{"compound": "Cs2NaScF6", "space_group": "Fm-3m, #225", "system": "(1 1 0) surface plane, 6.1 Å film", "method": "DFT-PBE", "electron affinity [eV]": 0.98}
{"compound": "MgZnO2", "space_group": "P3m1, #156", "system": "(11-20) surface plane, 9.8 Å film", "method": "DFT-HSE06", "ionization potential [eV]": 6.88}
{"compound": "Mo2SSe3", "space_group": "P3m1", "system": "In substituting for Mo (next to 6 Se), under -0.75% of biaxial strain in the (0001) plane, 12.5% In", "method": "PBE+D3(BJ)", "lattice constant a [Å]": 3.221, "lattice constant c [Å]": 12.80, "mean distance from the doped site to its 6 nearest neighbours [Å]": 2.709, "change in volume per atom [%]": 1.664}
{"compound": "CoSO", "space_group": "P3m1, #156", "system": "neutral sulfur vacancy defect, 27-atom cell, from the pure elements", "method": "DFT-PBEsol", "remark": "doubtful: it includes the strain energy of another functional's geometry", "formation energy [eV]": 1.00}
{"compound": "FeCoNi", "system": "(001)-cut slab, about 12 Å thick (on the ordered crystal's own axes), with Pd for the outermost Fe", "method": "DFT-PBE", "calculated band gap [eV]": 0.00}
{"compound": "copper aluminum ditelluride (CuAlTe2)", "space_group": "R-3m, #166", "system": "neutral copper-on-aluminum antisite, 28-atom cell", "method": "MS2", "density of states within about 0.4 eV of the Fermi level [states/eV per atom]": 0.433}
{"compound": "HfTiS2Se2", "space_group": "Pm, #6", "system": "two-dimensional structure, 2 layers", "method": "DFT-PBEsol", "work function [eV]": 5.43}
{"compound": "WSTe", "space_group": "R3m", "system": "sheet, 2 layers", "method": "MACE-MPA-0+D3(BJ) (machine-learned potential)", "cleavage energy [J/m2]": 0.71}
{"compound": "In2GaAlSb4", "space_group": "P3m1, #156", "system": "lead substituting for indium (site 1 of 2), under -2.4% of biaxial strain in the (0001) plane (on the ordered crystal's own axes), 1 in 8", "method": "PET-OMAD-S (machine-learned potential)", "substitution energy [eV]": 0.77}
{"compound": "PtNiSi2", "space_group": "Pmc21, #26", "system": "(0 1 0) surface plane, 17.6 Å film", "method": "DFT-PBEsol", "density of states within about 0.2 eV of the Fermi level [states/eV per atom]": 0.442}
{"compound": "ScInGa2O6", "space_group": "P-3m1, #164", "method": "DFT-PBEsol", "volume [Å³/atom]": 11.2}
{"compound": "W2MoSi6", "space_group": "Fmmm, #69", "system": "(1 1 0) surface plane, 3.9 Å film", "method": "DFT-PBE", "work function [eV]": 4.89}
{"compound": "Cd4SSeTe2", "space_group": "R3m, #160", "system": "silver substituting for cadmium (next to 3 Se and 1 Te), 1 in 16", "method": "LAK", "remark": "doubtful: it includes the strain energy of another functional's geometry", "substitution energy [eV]": 1.78}
{"compound": "HZO (HfZrO4)", "space_group": "C2/m, #12", "system": "two-dimensional structure, 2 layers", "method": "rVV10", "ionization potential [eV]": 7.99}
{"compound": "antiperovskite Y3TlC", "system": "neutral carbon vacancy defect, 40-atom cell, from the pure elements", "method": "TPSS", "remark": "doubtful: it includes the strain energy of another functional's geometry", "formation energy [eV]": 1.73}
{"compound": "CdI2-type MgI2", "space_group": "P-3m1", "system": "sheet, 1 layer", "method": "r2SCAN+D3(BJ)", "electron affinity [eV]": 2.44}